{"formula": "amorphous Al2O3 with 7.2 OH per nm²", "case": "reaction [C6H6N]* + Mo(NtBu)2(NMe2)2 → NMe2* + [C6H6N]Mo(NtBu)2(NMe2) (Mo(NtBu)2(NMe2)2 = bis(tert-butylimido)bis(dimethylamido)molybdenum) at a full inhibitor layer of aniline (bound by aniline + OH* → C6H6N* + H2O; 4.5 per nm²), 1.11 nm² cell", "xc": "HSE06-D3(BJ)//r2SCAN+rVV10", "remark": "not checked against measurements; a higher saddle may lie on the way; a surface atom is drawn up, over an unknown barrier; an inhibitor lifts off the surface, over an unknown barrier; from a constrained structure, not a true saddle; includes a rearrangement of the surface; one patch of a glass that a learned potential made; the slab has a lower form; the top may be a constrained point on the way into the layer", "transition-state energy relative to the separated reactants [eV]": 2.53}
{"formula": "bare W(110)", "case": "reaction MoO2(acac)2 → MoO2(acac)* + acac* (MoO2(acac)2 = bis(acetylacetonato)dioxomolybdenum), 1.48 nm² cell", "xc": "rev-vdW-DF2//r2SCAN+rVV10", "remark": "r2SCAN+rVV10 missed its lab check on barriers; a higher saddle may lie on the way; other bonds change too", "transition-state energy relative to the separated reactants [eV]": -4.77}
{"formula": "a-TiO₂ with a surface OH coverage of 4.1 per nm²", "case": "reaction O-H* + Ru(tmm)(CO)3 → O-Ru(CO)3(tmm·H)* (Ru(tmm)(CO)3 = tricarbonyl(trimethylenemethane)ruthenium) at a full inhibitor layer of pyridine (bound by pyridine + H* → C5H6N*; 1.4 per nm²), less one molecule per cell,, slab cell with a surface area of 1.46 nm²", "xc": "r2SCAN+rVV10", "remark": "not checked against measurements; one patch of a glass that a learned potential made", "transition-state energy relative to the separated reactants [eV]": 0.21, "activation barrier relative to the adsorbed state [eV]": 0.90, "change in transition-state energy due to the inhibitor (inhibited − uninhibited, most favorable site on each) [eV]": -0.08, "reaction energy before product desorption, relative to the separated reactants [eV]": -0.96}
{"formula": "a-SiO₂ with a surface OH coverage of 4.1 per nm²", "case": "reaction O-[C4H12NSi]* + MoO2Br2 → O-MoOBr2(O[C4H12NSi])* at a full inhibitor layer of bis(dimethylamino)dimethylsilane (bound by SiMe2(NMe2)2 + H* → SiC4H12N* + C2H7N; 2.1 per nm²), less one molecule per cell,, slab cell with a surface area of 1.45 nm²", "xc": "HSE06-D3(BJ)//r2SCAN+rVV10", "remark": "not checked against measurements; an unconfirmed saddle; one patch of a glass that a learned potential made; the reference layer relaxed to a lower form; the slab has a lower form", "transition-state energy relative to the separated reactants [eV]": 0.94, "activation barrier relative to the adsorbed state [eV]": 1.73}
{"formula": "clean molybdenum (110) surface", "case": "reaction MoCl5 → MoCl4* + Cl* at a full inhibitor layer of HCOOH (bound by HCOOH → CHO2* + ½ H2; 7.2 per nm²), slab cell with a surface area of 1.54 nm²", "xc": "rev-vdW-DF2//r2SCAN+rVV10", "remark": "not checked against measurements; the inhibitors move aside, over an unknown barrier", "transition-state energy relative to the separated reactants [eV]": 0.82, "reaction energy before product desorption, relative to the separated reactants [eV]": 0.72}
{"formula": "amorphous Si4O5N2", "case": "reaction Si-N + HF → Si-F + H-N of one molecule with one Si-N bond, at one 1.62 Å bond picked for a low transition state, with the attacked Si bonded to 3 N and 1 O, and the leaving N to 2 Si at an angle of 142° to the bond", "xc": "r2SCAN on r2SCAN+rVV10 geometries", "remark": "barely checked against measurements; a learned potential made the glass; probably about 0.2 eV too low, to judge by coupled cluster on molecules; the highest of 3 saddles; the attacked bond doesn't fully break; a higher saddle may lie on the way", "TS energy (relative to the isolated molecule and bare glass) [eV]": -0.10, "barrier to reaction from the molecule's energetically most favourable state beside the bond [eV]": 0.33}
{"formula": "a-MoO₃ surface (4.1 OH nm⁻²) representing the native oxide of molybdenum", "case": "reaction O-H* + MoO2Cl2 → O-MoO2Cl* + HCl at a full inhibitor layer of (dimethylamino)trimethylsilane (bound by SiMe3(NMe2) + H* → SiC3H9* + C2H7N; 2.7 per nm²), less one molecule per cell,, slab cell with a surface area of 1.46 nm²", "xc": "HSE06-D3(BJ)//r2SCAN+rVV10", "remark": "not checked against measurements; from a constrained structure, not a true saddle; one patch of a glass that a learned potential made", "transition-state energy relative to the separated reactants [eV]": -0.26, "activation barrier relative to the adsorbed state [eV]": 0.74, "change in transition-state energy due to the inhibitor (inhibited − uninhibited, most favorable site on each) [eV]": -0.52}
{"formula": "clean ruthenium (0001) surface", "case": "reaction RuCpEt(CO)2 → Ru(C5H5)Et(CO)* + CO* (RuCpEt(CO)2 = dicarbonyl(cyclopentadienyl)(ethyl)ruthenium) at a full inhibitor layer of acetylacetone (enol) (bound by Hacac → C5H7O2* + ½ H2; 2.5 per nm²), less one molecule per cell,, slab cell with a surface area of 1.57 nm²", "xc": "optB88-vdW//r2SCAN+rVV10", "remark": "not checked against measurements; the top may be a constrained point on the way into the layer", "transition-state energy relative to the separated reactants [eV]": -0.14, "change in transition-state energy due to the inhibitor (inhibited − uninhibited, most favorable site on each) [eV]": 2.42}
{"formula": "amorphous-phase Si₂N₂O", "case": "reaction Si-O + HF → Si-F + H-O of one molecule with one Si-O bond, site selected for a low-energy activated complex, Si–O distance 1.63 Å, first shell of 3 O and 1 N for the attacked Si and 2 Si for the leaving O, Si–O–Si = 120°", "xc": "PBE0-D3(BJ) on r2SCAN+rVV10 geometries", "remark": "barely checked against measurements; a learned potential made the glass; probably about 0.2 eV too low, to judge by coupled cluster on molecules; the attacked bond doesn't fully break", "TS energy (relative to the isolated molecule and bare glass) [eV]": 0.17, "barrier to reaction from the molecule's energetically most favourable state beside the bond [eV]": 0.64}
{"formula": "a-Si₃N₄ surface bearing 4.3 NH₂ groups and 4.3 NH groups per nm²", "case": "reaction Ru(tmm)(CO)3 → Ru(tmm)(CO)2* + CO (Ru(tmm)(CO)3 = tricarbonyl(trimethylenemethane)ruthenium) at a full inhibitor layer of benzoic acid (bound by PhCOOH + NH2* → C7H5O2* + NH3; 4.3 per nm²), less one molecule per cell,, slab cell with a surface area of 1.16 nm²", "xc": "HSE06-D3(BJ)//r2SCAN+rVV10", "remark": "not checked against measurements; a higher saddle may lie on the way; from a constrained structure, not a true saddle; its edge-sharing tetrahedra may be unusually reactive; one patch of a glass that a learned potential made; the slab has a lower form", "transition-state energy relative to the separated reactants [eV]": 2.76, "activation barrier relative to the adsorbed state [eV]": 3.36, "change in transition-state energy due to the inhibitor (inhibited − uninhibited, most favorable site on each) [eV]": 1.91}
{"formula": "clean copper (111) surface", "case": "reaction HfCp(NMe2)3 → Hf(C5H5)(NMe2)2* + NMe2* (HfCp(NMe2)3 = (cyclopentadienyl)tris(dimethylamido)hafnium) at a full inhibitor layer of butylphosphonic acid (bound by BuPO3H2 → PC4H10O3* + ½ H2; 5.4 per nm²), slab cell with a surface area of 1.48 nm²", "xc": "rev-vdW-DF2//r2SCAN+rVV10", "remark": "not checked against measurements; a surface atom is drawn up, over an unknown barrier; from a constrained structure, not a true saddle; its electronic state is in doubt; the inhibitors move aside, over an unknown barrier", "transition-state energy relative to the separated reactants [eV]": 3.03, "activation barrier relative to the adsorbed state [eV]": 3.52, "change in transition-state energy due to the inhibitor (inhibited − uninhibited, most favorable site on each) [eV]": 3.22}
{"formula": "Si₃₆N₂₂C₂₈H₅₄ model of a-SiCN:H at 39 at% H", "case": "reaction Si-H + H2S → Si-SH + H2 of one molecule with one Si-H bond, at one 1.49 Å bond picked as typical, with the attacked Si bonded to H at 1.49, N at 1.74, N at 1.75 and C at 1.88 Å, and the leaving H to 1 Si", "xc": "r2SCAN on r2SCAN+rVV10 geometries", "remark": "barely checked against measurements; the glass is a bond-switching model; probably about 0.2 eV too low, to judge by coupled cluster on molecules", "TS energy (relative to the isolated molecule and bare glass) [eV]": 2.25, "barrier to reaction from the molecule's energetically most favourable state beside the bond [eV]": 2.16}
{"formula": "Cl-covered Si(001)-2×1 with rebonded SB steps", "case": "reaction SiH2(g) + Cl* → SiH2Cl* (insertion in a surface bond) at a surface Si atom that is rebonded to a step, 4.73 nm² cell", "xc": "RPBE//r2SCAN+rVV10", "remark": "not checked against measurements; a higher saddle may lie on the way; a structure isn't fully relaxed", "transition-state energy relative to the separated reactants [eV]": 0.02}
{"formula": "a-HfO₂ with a surface OH coverage of 6.7 per nm²", "case": "reaction O-[C6H11]* + Hf(NMe2)4 → O-Hf(NMe2)3* + [C6H11]NMe2 (Hf(NMe2)4 = tetrakis(dimethylamido)hafnium) at a full inhibitor layer of 3-hexyne (bound by hexyne + H* → C6H11*; 2.5 per nm²), slab cell with a surface area of 1.19 nm²", "xc": "ωB97M-V//r2SCAN+rVV10", "remark": "not checked against measurements; an unconfirmed saddle; one patch of a glass that a learned potential made", "transition-state energy relative to the separated reactants [eV]": 0.41, "activation barrier relative to the adsorbed state [eV]": 1.27}
{"formula": "amorphous WO₃ with 4.1 OH/nm² (model of the native oxide on W)", "case": "reaction Hf(NMe2)4 → HfC8H24N4(H2)* (in which the surface's O-H bond parts, with what it took from the surface in brackets; Hf(NMe2)4 = tetrakis(dimethylamido)hafnium) at a full inhibitor layer of trimethoxy(propyl)silane (bound by Si(nPr)(OMe)3 + H* → SiC5H13O2* + CH4O; 2.0 per nm²), less one molecule per cell,, slab cell with a surface area of 1.46 nm²", "xc": "rev-vdW-DF2//r2SCAN+rVV10", "remark": "not checked against measurements; from a constrained structure, not a true saddle; one patch of a glass that a learned potential made", "transition-state energy relative to the separated reactants [eV]": 2.94, "activation barrier relative to the adsorbed state [eV]": 3.95}
{"formula": "hydroxylated monoclinic ZrO2(-111), with 4.5 bridging OH per nm²", "case": "reaction O-H* + HfCl4 → O-HfCl3* + HCl at a full inhibitor layer of butanethiol (bound by BuSH + OH* → C4H9S* + H2O; 3.0 per nm²), 1.33 nm² cell", "xc": "r2SCAN+rVV10", "remark": "not checked against measurements; from a constrained structure, not a true saddle; the products lie above the transition state", "transition-state energy relative to the separated reactants [eV]": -1.39, "change in transition-state energy due to the inhibitor (inhibited − uninhibited, most favorable site on each) [eV]": 0.98}
{"formula": "amorphous Si₄₄N₆₂H₂₆ (a model of SiN:H at 20 at.% H concentration)", "case": "reaction Si-H + H2 → Si-H + H2 of one molecule with one Si-H bond, one representative bond, length 1.47 Å, reacting Si center with 1 H and 3 N neighbors, departing H with 1 Si", "xc": "PBE0-D3(BJ) on r2SCAN+rVV10 geometries", "remark": "barely checked against measurements; the glass is a bond-switching model; other bonds change too; probably about 0.2 eV too low, to judge by coupled cluster on molecules", "TS energy (relative to the isolated molecule and bare glass) [eV]": 2.55, "barrier to reaction from the molecule's energetically most favourable state beside the bond [eV]": 2.63}
{"formula": "AlN(0001), with NH2 on three in four of the top Al atoms and NH3 on the rest", "case": "reaction MoO2Br2 → MoO2Br2* (in which the surface's N-H bond parts), 1.00 nm² cell", "xc": "optB88-vdW//r2SCAN+rVV10", "remark": "r2SCAN+rVV10 missed its lab check on barriers; the polar slab has an unscreened field", "transition-state energy relative to the separated reactants [eV]": 0.02}
{"formula": "Cu₂O(100) with 5.6×10¹⁴ cm⁻² bridging OH (copper native oxide model)", "case": "reaction [C2H5O]* + Ru(EtCp)2 → EtCp* + [C2H5O]Ru(EtCp) (Ru(EtCp)2 = bis(ethylcyclopentadienyl)ruthenium) at a full inhibitor layer of ethanol (bound by EtOH + OH* → C2H5O* + H2O; 5.6 per nm²), less one molecule per cell,, slab cell with a surface area of 1.43 nm²", "xc": "r2SCAN+rVV10", "remark": "not checked against measurements; from a constrained structure, not a true saddle", "transition-state energy relative to the separated reactants [eV]": 3.70, "activation barrier relative to the adsorbed state [eV]": 4.47}
{"formula": "amorphous SiC:H with a hydrogen content of 42 at.% (simulation cell Si₄₀C₄₄H₆₀)", "case": "reaction Si-H + HF → Si-F + H2 of one molecule with one Si-H bond, mean value for 3 representative bonds", "xc": "r2SCAN on r2SCAN+rVV10 geometries", "remark": "barely checked against measurements; the glass is a bond-switching model; probably about 0.2 eV too low, to judge by coupled cluster on molecules", "TS energy (relative to the isolated molecule and bare glass) [eV]": 1.48, "barrier to reaction from the molecule's energetically most favourable state beside the bond [eV]": 1.72}
{"formula": "bare TiN(100)", "case": "reaction Ru(PhEt)(Et-chd) → Ru(PhEt)* + Et-chd* (Ru(PhEt)(Et-chd) = (1-ethyl-1,4-cyclohexadiene)(ethylbenzene)ruthenium) at a full inhibitor layer of butanethiol (bound by BuSH → C4H9S* + ½ H2; 5.6 per nm²), 1.78 nm² cell", "xc": "optB88-vdW//r2SCAN+rVV10", "remark": "not checked against measurements; from a constrained structure, not a true saddle; its electronic state is in doubt; the inhibitors move aside, over an unknown barrier; the reference layer relaxed to a lower form", "transition-state energy relative to the separated reactants [eV]": 7.88, "activation barrier relative to the adsorbed state [eV]": 8.60, "change in transition-state energy due to the inhibitor (inhibited − uninhibited, most favorable site on each) [eV]": 7.90}